α-aluminum(III) oxide, zirconium at the aluminum position, charge 0, spin 1/2, about C1 symmetry, nucleus: Al with 6 O at 1.84 to 2.01 Å, 3.5 Å from the atom with the most spin by DD-PBE0 on HSE06 geometries => ²⁷Al quadrupolar coupling constant -6.10 MHz, integrated spin magnetization in the atom's Voronoi volume 0.005 electrons